Simulation summary

Formula  Space group  Case  Functional  Near-Fermi-level density of states (DOS, window half-width ≈ 0.4 eV) [states/eV per atom]
cubic Ag7Al  Fm-3m  neutral Al_i center, calculated in a cell of 32 atoms  r2SCAN+rVV10  0.269